Simulation summary

tetragonal Ce2Ho3Pa3O16 (space group P-4m2) was studied in HSE06 (remark: 4f moments left out), where its magnetic moment equals 0.00 μ_B/atom.
NiWO4 (space group I41md) was studied in r²SCAN+U (remark: the magnetic order is undecided), where its magnetic moment equals 0.33 μ_B/atom.